Computed values

germanium-I, Hᵢ–C_Ge, at the measured lattice, charge 0, spin 1/2, about C3v symmetry, nucleus: Ge with 4 Ge at 2.41 to 2.45 Å, 2.41 Å from the atom with the most spin, mean of 3 alike
functional: HSE06 hybrid DFT
remark: the isotropic part lacks core polarization
a_iso(⁷³Ge): 3.49 MHz
uniaxial part (A∥ − A_iso)/2 of the Ge-73 hyperfine tensor: -0.76 MHz

initially bare Cu2O(111), after adsorbing 2.4 HBr per nm², 1.24 nm² cell
functional: r2SCAN+rVV10
remark: a rebuilt layer, which a real surface needn't reach; from a provisional projection
ICOHP(Br-Cu), mean for added Br bonded to 2 Cu: -2.08 eV
mean Br-Cu bond order (ICOBI) for added Br bonded to 2 Cu: 0.34